Computed values

ωB97M-V//ωB97X-D3(BJ) predicts that the gas-phase dissociative ionization e⁻ + SiCl2(NHtBu) → SiCl2⁺ + NHtBu + 2 e⁻ (remark: not checked against measurements) has a thermochemical threshold energy at 0 K of 12.04 eV.